Computed values

crystal, system, functional, remark, adsorption energy of the unreacted molecule (negative = exothermic) [eV], ΔE_rxn (separated reactants → product) [eV]
Si(100)-(2×1):Cl with one Cl on each dimer atom, "etch step (*Si)2(*SiCl)GeCl + HCl(g) → (*Si)(*SiCl)GeCl2 + *SiH (HCl breaking the Ge-Si back bond; Ge in place of the reacting Si atom), periodic surface cell, 1.18 nm² in area", HSE06-D3(BJ)//r²SCAN+rVV10, not checked against measurements, -0.18, 0.51